Calculated properties

DFT (r2SCAN) run on Ce3B12N2 (space group I4/mmm) finished: E_form = -0.77 eV/atom
r2SCAN+rVV10 run on beta-SeO2 (space group Pmc21) finished: shear modulus G = 18 GPa, Young's modulus of elasticity = 45 GPa